Computed values

Task: estimate the HSE06 hybrid DFT result for an O–C defect pair (O(i)–C(Al)) in α-aluminum(III) oxide (remark: the host may rearrange around C_Al–O_i(+3)).
Answer: Eb (positive if bound) for (C(Al)–O(i)) (q = +3) formed from C(Al) (q = +2) + O(i) (q = +1) 1.30 eV

Q: What does HSE06 hybrid DFT give for a vacancy–Si defect pair (V(Hf)–Si(Hf)) in hafnon (hafnium(IV) silicate)?
A: The Eb (positive if bound) for (Si(Hf)–V(Hf)) (q = 0) formed from Si(Hf) (q = 0) + V(Hf) (q = 0) is 2.00 eV, the Eb (positive if bound) for (Si(Hf)–V(Hf)) (q = -1) formed from Si(Hf) (q = 0) + V(Hf) (q = -1) is 2.73 eV and the Eb (positive if bound) for (Si(Hf)–V(Hf)) (q = -2) formed from Si(Hf) (q = 0) + V(Hf) (q = -2) is 2.80 eV.

Task: estimate the PBE0 result for a vacancy–C defect pair (V(Al)–C(N)) in wurtzite aluminium nitride in P6_3mc (remark: C_N–v_Al(+2) can rearrange into a lower defect; C_N–v_Al(+2) may not be converged; C_N–v_Al can rearrange into a lower defect; v_Al can rearrange into a lower defect).
Answer: Eb (positive if bound) for (C(N)–V(Al)) (q = +2) formed from C(N) (q = +1) + V(Al) (q = +1) 5.75 eV

Task: estimate the HSE06 hybrid DFT result for a F–Hf defect pair (F(i)–Hf(In)) in indium gallium zinc oxide in P2/m (atomically ordered alloy) (remark: Hf_In–F_i(+2) can rearrange into a lower defect; Hf_In–F_i can rearrange into a lower defect; F_i(+1) can rearrange into a lower defect; F_i can rearrange into a lower defect).
Answer: Eb (positive if bound) for (Hf(In)–F(i)) (q = +2) formed from Hf(In) (q = +1) + F(i) (q = +1) 0.01 eV